First-principles data

According to r2SCAN meta-GGA, Sr2AuO2I (R-3m) has a computed band gap of 2.83 eV.
At the r2SCAN meta-GGA level, strontium fluorotitanate (R-3m) shows a computed band gap of 4.91 eV.
According to r2SCAN meta-GGA, CaSc2S4 (Fd-3m) has a computed band gap of 2.32 eV.
According to GGA-PBEsol, Ba5Pd4As4 (I-4m2) has a computed band gap of 0.00 eV.
According to HSE06 hybrid DFT, SrSc2Se4 (Pnma) has a computed band gap of 1.66 eV.
At the r2SCAN meta-GGA level, LaUSe2 (R-3m) shows a computed band gap of 0.00 eV.
At the r2SCAN meta-GGA level, Ni3SnTe2 (P63/mmc) shows a computed band gap of 0.00 eV.
At the GGA-PBE level, L12 ThRh3 shows a computed band gap of 0.00 eV. As measured, it has a band gap of 0 eV (AuCu3 type, metallic, no gap).
At the r2SCAN meta-GGA level, LaOs2C2 (Fddd) shows a computed band gap of 0.00 eV.
According to GW (G0W0@r2SCAN), BaI2·H2O (Pnma) (start: r²SCAN) has a computed band gap of 6.07 eV.
According to GW (G0W0@r2SCAN), dilithium tungstate (Fd-3m) has a computed band gap of 7.62 eV. In the lab, Li2WO4 (R-3) shows an optical gap of 3.5 eV (indirect allowed Tauc fit, UV-Vis Kubelka-Munk Tauc plot).
According to r2SCAN meta-GGA, Li4Ca3O5 (R-3m) has a computed band gap of 4.58 eV.